At the PBE level, perovskite CdCsF₃ (+1% axial strain in the [110] direction) shows a total energy per atom referenced to zero strain of 0.350 meV/atom and a uniaxial stress (tension positive) of 0.591 GPa.